Computed values

Mg2Cd2Zn2SO5 (Cm) | HSE06@PBE | computed E_gap 1.1 eV